Simulation summary

Calculations on aqueous [Co(NCS)(H2O)5]⁺ (octahedral, quartet, ligand bound by 1 N; ligand, in any protonation state: thiocyanate) with B3LYP-D4/C-PCM with 12 explicit outer waters yield a mean Co–N_ligand bond distance of 2.044 Å, a Co–water bond distance (avg.) of 2.157 Å, a count of donated hydrogen bonds to outer-sphere water of 10 and a no. of H-bonds accepted from outer H₂O of 5.